Simulation summary

gas-phase abstraction Cu(iPr-amd) + CH3 → Cu(CH3CH(CH3)NC(CH2)NCH(CH3)CH3) + CH4, iPr-amd: N,N'-diisopropylacetamidinate by ωB97X-D3(BJ) → Hirshfeld charge on the Cu in the first product 0.37 e, C-H distance (new bond in the second product) 1.10 Å, C-H Mayer bond order (new bond in the second product) 1.00, Hirshfeld charge on the C in the second product -0.17 e
gas-phase abstraction Cu(acac)2 + CH3 → Cu(CH3C(O)CHC(CH2)O)(acac) + CH4, acac: acetylacetonate by ωB97X-D3(BJ) → Hirshfeld charge on the Cu in the first product 0.65 e, C-H distance (new bond in the second product) 1.10 Å, C-H Mayer bond order (new bond in the second product) 1.00, Hirshfeld charge on the C in the second product -0.17 e
the gas-phase abstraction Cu(acac)2 + H → Cu(CH3C(O)CHC(CH2)O)(acac) + H2, acac: acetylacetonate by ωB97X-D3(BJ) → Hirshfeld charge on the Cu in the first product 0.65 e, H-H distance (new bond in the second product) 0.76 Å, H-H Mayer bond order (new bond in the second product) 1.00